Computed values

With GGA-PBEsol, we obtain for a triangular 15-atom Co island on the (0001) surface of Co (space group P63/mmc) (unreconstructed, one layer high on the crystal's own sites, 6×6 cell, bounded by B steps (triangular microfacets)) a relaxation energy (unrelaxed minus relaxed) of 0.67 eV, a mean intra-island bond length of 2.410 angstrom, a mean height relative to the bare terrace of 1.88 angstrom and an average atomic magnetic moment in the island of 1.78 μ_B.